{"formula": "B20 NiSi", "xc": "WC", "N(E) within ~0.4 eV of EF [states/eV per atom]": 0.359}
{"formula": "BaAg2SnS4", "sg": "I222", "case": "(001) surface, 8.3 Å film", "xc": "PBEsol+D3(BJ)", "remark": "doubtful: it includes the strain energy of another functional's geometry", "surface formation energy [J m⁻²]": 0.61}
{"formula": "WGe2", "sg": "I4/mmm", "case": "(001) face, 4.1 Å film", "xc": "DFT (PBEsol)", "N(E) within ~0.2 eV of EF [states/eV per atom]": 1.162}
{"formula": "LiC", "sg": "Immm", "case": "Ca substituting for Li, under -1% of biaxial strain in the (001) plane, 1 in 32", "xc": "WC", "remark": "doubtful: it includes the strain energy of another functional's geometry", "substitution energy E_sub [eV]": 0.80}